DFT results

crystal & system & theory & shortest bond from adsorbate N to surface Ir [Å] & N-H bond length within the adsorbate [Å] & N-N bond length within the adsorbate [Å] \\
\hline
NH$_2$NH adsorbed on Ir(111) with an F precoverage of 7.8 nm⁻² & A = 1.03 nm² & rev-vdW-DF2 & 2.10 & 1.04 & 1.44 \\